{"compound": "La₂ZnGa₃Al₄", "space_group": "P-4m2", "method": "AM05", "DOS within ~0.2 eV of E_F [states/eV per atom]": 0.432}
{"compound": "TiCrN", "space_group": "P4/nmm", "method": "vdW-DF3-opt2", "DOS within ~0.2 eV of E_F [states/eV per atom]": 0.597}
{"compound": "Mo₃Co₂Ni", "space_group": "P-6m2", "system": "on the lattice of Mo3Ru2Ni", "method": "OFR2", "DOS within ~0.2 eV of E_F [states/eV per atom]": 1.105, "near-E_F spin polarization [%]": -12.53, "highest spin magnetic moment among all atomic sites [μ_B]": 0.846}
{"compound": "In₄Se₂S", "space_group": "R-3m", "system": "at 1.5 GPa", "method": "rVV10", "DOS within ~0.2 eV of E_F [states/eV per atom]": 0.432}
{"compound": "NbMoSi", "space_group": "Fmmm", "method": "PBEsol", "DOS within ~0.2 eV of E_F [states/eV per atom]": 0.829, "VRH shear modulus G [GPa]": 111.4, "modulus of elasticity (Hill average) [GPa]": 287.4, "Drude ħω_p (rms average over x, y and z) [eV]": 4.261, "directionally averaged resistivity–mean free path product [10⁻¹⁶ Ω m²]": 10.49, "Voigt-Reuss-Hill Poisson ratio ν_VRH": 0.290}
{"compound": "NbV5", "space_group": "P-3m1", "method": "r²SCAN+SOC", "DOS within ~0.2 eV of E_F [states/eV per atom]": 1.530}
{"compound": "α-Ta2C", "space_group": "P-3m1", "method": "vdW-DF-C09", "DOS within ~0.2 eV of E_F [states/eV per atom]": 0.241}
{"compound": "TiSn₂", "space_group": "I4/mcm", "method": "r²SCAN+D3(BJ)+SOC", "DOS within ~0.2 eV of E_F [states/eV per atom]": 0.549}